formula & symmetry & method & enthalpy of mixing ΔH$_{mix}$ from the P31m end members Ge$_3$S$_5$Te and Zr$_3$S$_5$Te [meV/atom] \\
\hline
ZrGe2S5Te & Cm & vdW-DF3-opt1 & 53.22 \\